First-principles data

Q: What does r2SCAN give for VNi2 on CdS(10-10)?
A: The interface energy E_int is 0.89 J m⁻².